Task: estimate the r2SCAN meta-GGA result for Sr (P63/mmc).
Answer: shortest Sr–Sr distance 4.31 Å

Q: What does r2SCAN+rVV10 give for rhombohedral potassium lead indium bromide (KPb2InBr6) (R3, #146)?
A: The shortest Pb–Br bond length is 2.98 Å, the shortest K–Br bond length is 3.25 Å and the shortest In–Br bond length is 3.31 Å.

Q: What does r2SCAN meta-GGA give for monoclinic LaIO5 (C2/c, #15)?
A: The shortest I–O bond length is 1.81 Å and the shortest La–O bond length is 2.34 Å.

Q: What does r2SCAN meta-GGA give for tetragonal Mg-Mo-Pd compound MgMoPd6 (P4/mmm, #123)?
A: The shortest Pd–Pd distance is 2.70 Å, the shortest Mo–Pd bond length is 2.73 Å and the shortest Mg–Pd bond length is 2.77 Å.

Q: What does r2SCAN meta-GGA give for orthorhombic calcium aluminum boride (CaAlB14) (Imma, #74)?
A: The shortest B–B distance is 1.75 Å, the shortest Al–B bond length is 2.10 Å and the shortest Ca–B bond length is 2.51 Å.

Task: estimate the r2SCAN+rVV10 result for orthorhombic cesium rubidium indium bromide (CsRbInBr3) (Cmmm, #65).
Answer: shortest In–Br bond length 3.03 Å, shortest Rb–Br bond length 3.56 Å and shortest Cs–Br bond length 3.59 Å

Q: What does r2SCAN+rVV10 give for orthorhombic RbGe3P3 (Pmc21, #26)?
A: The shortest Ge–P bond length is 2.31 Å and the shortest Rb–P bond length is 3.39 Å.

Task: estimate the r2SCAN meta-GGA result for cubic sodium palladium fluoride (Na6PdF8) (Fm-3m, #225).
Answer: shortest Pd–F bond length 2.17 Å and shortest Na–F bond length 2.31 Å